DFT results

According to transition-state theory on r2SCAN+rVV10, the reaction [C2H3O2]* + Ru(PhEt)(Et-chd) → [C2H3O2]Ru(PhEt)* + Et-chd (Ru(PhEt)(Et-chd) = (1-ethyl-1,4-cyclohexadiene)(ethylbenzene)ruthenium) at a full inhibitor layer of acetic acid (bound by AcOH + OH* → C2H3O2* + H2O; 3.4 per nm²), less one molecule per cell, on a-SiO2 (4.1 OH/nm²) (surface cell area 1.45 nm², p = 10 Pa) (remark: not checked against measurements; crowded by its periodic images; from a constrained structure, not a true saddle; one patch of a glass that a learned potential made; the products lie above the transition state; the slab has a lower form; with estimated vibrations) has a log10(r_net / s⁻¹) per site at 150 °C, competing reactions neglected of -24.1, a log10(r_net / s⁻¹) per site at 250 °C, competing reactions neglected of -19.6 and a log10(r_net / s⁻¹) per site at 350 °C, competing reactions neglected of -16.8.
At the rev-vdW-DF2 level, a 3-atom Au cluster on bare GaAs(110) (unreacted with the surface) (remark: the same calculation in r2SCAN+rVV10 missed its lab check) shows an energy of the heaped or upright form less the flat-lying form of 1.45 eV.
According to RPBE-D3//r2SCAN+rVV10, HCl on a free-standing MoS2 monolayer (associative (non-dissociative) adsorption at 0.72 nm⁻²) (remark: not checked against measurements) has an electronic adsorption energy ΔE_ads, exothermic negative of -0.19 eV.
At the r2SCAN with HSE06 band edges level, a substitutional Nb impurity at the Al site (NbAl) in cubic aluminium arsenide (at the chemical-potential limit giving the lowest formation energy, Δμ(Nb) = -1.35 eV, Δμ(Al) = -1.01 eV (elemental references)) (remark: not checked against measurements) shows a defect formation energy of the +2 charge state for E_F at the valence band edge of 1.37 eV, a defect formation energy of the +1 charge state for E_F at the valence band edge of 1.67 eV, a defect formation energy of the 0 charge state for E_F at the valence band edge of 2.45 eV, a defect formation energy of the -1 charge state for E_F at the valence band edge of 4.73 eV, a defect formation energy of the -2 charge state for E_F at the valence band edge of 7.61 eV and a ΔH_f (E_F = E_VBM + E_g/2) of 2.45 eV.